Computed values

rhombohedral CdHgSeTe (R3m, rhombohedral), +1% biaxial strain in the (0001) plane by Stillinger-Weber (force field) -> lowest ω_opt(Γ) (< 0 if imaginary) 32.93 cm⁻¹
La2PdSi3 (Pmm2), +2% biaxial strain in the (001) plane by GGA-PBEsol -> lowest ω_opt(Γ) (< 0 if imaginary) 85.14 cm⁻¹
tetragonal SrAg2S2 (I4/mmm, tetragonal) by GGA-PBEsol -> lowest ω_opt(Γ) (< 0 if imaginary) 33.60 cm⁻¹
1T-silicon ditelluride (P-3m1, trigonal), -1% uniaxial strain along [11-20] by HSE06+D3(BJ) -> lowest ω_opt(Γ) (< 0 if imaginary) 88.91 cm⁻¹
trigonal RbZnScBr6 (P312, trigonal) by r²SCAN -> lowest ω_opt(Γ) (< 0 if imaginary) 43.19 cm⁻¹, average high-frequency dielectric constant 3.129, direction-averaged n(0) 1.769, double refraction (n_e − n_o) -0.184
hexagonal TiBiS2 (P-6m2, hexagonal), +3.6% shear strain between [11-20] and [0001] by r²SCAN -> lowest ω_opt(Γ) (< 0 if imaginary) 44.88 cm⁻¹
BeZnS2 (Pmn21) by GGA-PBEsol -> lowest ω_opt(Γ) (< 0 if imaginary) 86.12 cm⁻¹, average high-frequency dielectric constant 5.766, κ_l,avg (300 K) 20.82 W/(m·K), direction-averaged lattice contribution to the thermal conductivity at 300 K with every element isotopically pure 21.92 W/(m·K), direction-averaged n(0) 2.401
rhombohedral thallium(I) hexafluoroarsenate (R-3, rhombohedral), -1.5% biaxial strain in the (11-20) plane by r²SCAN -> lowest ω_opt(Γ) (< 0 if imaginary) 45.64 cm⁻¹, average high-frequency dielectric constant 2.399, direction-averaged n(0) 1.549